Computed values

At the HSE06 level, interstitial H near the interface of amorphous HfO2 on amorphous In3GaZn2O8 (7.0 Å into the amorphous In3GaZn2O8 from interface 2, bonded to 1 O at charge +1, bonded to 2 In at charge -1) (remark: one site in one model; shallow levels aren't counted) shows a stable charge state across the a-In3GaZn2O8 band gap of 1 e. At the HISS level, Ti_In + H near the interface of amorphous Al2O3 on amorphous In3GaZn2O8 (in the amorphous In3GaZn2O8, 2.3 Å away from interface 1) (remark: one site in one model; shallow levels aren't counted) shows a stable charge state across the a-In3GaZn2O8 band gap of 2 e.